First-principles data

Formula; Symmetry; Case; Theory; Remark; Solute–vacancy binding enthalpy at 0 K (positive when the pair is bound) [eV]
Ru2Al3; I4/mmm; K migration by the vacancy mechanism, on Al's site, paired with a vacancy of Al; r2SCAN meta-GGA; not checked against measurements; 1.19